ZrF3 adsorbed on Al-terminated D023-ZrAl3(110) by rev-vdW-DF2 (remark: this method missed its lab check) -> adsorption energy ΔE_ads (exothermic negative) -2.71 eV, reaction energy of formation from solid zirconium, gaseous HF and gaseous H2 -5.96 eV
(CH3)2NNH2 adsorbed on Ir(111) with an Cl precoverage of 7.8 nm⁻², surface cell area 1.03 nm² by optB88-vdW//rev-vdW-DF2 (remark: the same calculation in rev-vdW-DF2 missed its lab check on clean surfaces; the search may have missed a lower arrangement of the layer) -> adsorption energy ΔE_ads (exothermic negative) -1.42 eV, adsorption energy penalty vs. the clean surface (positive = weaker binding) 0.40 eV
GeH4 adsorbed on fluorinated rutile TiO2(110), with 5.2 terminal F and 5.2 bridging F per nm², coverage 0.87 per nm², intact by r2SCAN+rVV10 (remark: not checked against measurements; depends on the slab's thickness; the surface is metastable, as it has a lower form; at best metastable, as a reacted form is lower in r2SCAN+rVV10) -> adsorbate binding energy Eb (more negative = stronger binding) -0.18 eV
SnCl4 adsorbed on bare monoclinic HfO2(-111), coverage 0.76 per nm², intact by HSE06-D3//r2SCAN+rVV10 (remark: not checked against measurements) -> adsorbate binding energy Eb (more negative = stronger binding) -2.97 eV
N2 + bare rutile SnO2(110) system, 0.78 intact molecules per nm² by RPBE-D3//r2SCAN+rVV10 (remark: depends on the slab's thickness) -> adsorbate binding energy Eb (more negative = stronger binding) -0.24 eV
Ru(chd)(CO)3 adsorbed on Ru(10-15) precovered with 11.8 H per nm², 1.69 nm² cell, chd: 1,3-cyclohexadiene by RPBE//rev-vdW-DF2 (remark: the same calculation in rev-vdW-DF2 missed its lab check on clean surfaces; an adsorbed state may be short-lived) -> adsorption energy ΔE_ads (exothermic negative) 0.65 eV
F adatom on Rh(111) precovered with 11.9 F atoms per nm², surface cell area 1.01 nm² by r2SCAN+rVV10//rev-vdW-DF2 (remark: the same calculation in rev-vdW-DF2 missed its lab check on clean surfaces; the slab's lower magnetic state isn't used) -> adsorption energy ΔE_ads (exothermic negative) -2.36 eV, adsorption energy penalty vs. the clean surface (positive = weaker binding) 1.39 eV
CH3F adsorbed on Al/Cu-terminated θ-CuAl2(101) by RPBE//rev-vdW-DF2 (remark: the same calculation in rev-vdW-DF2 missed its lab check) -> adsorption energy ΔE_ads (exothermic negative) 0.06 eV, formation energy w.r.t. CH4(g) + HF(g) + H2(g) 1.27 eV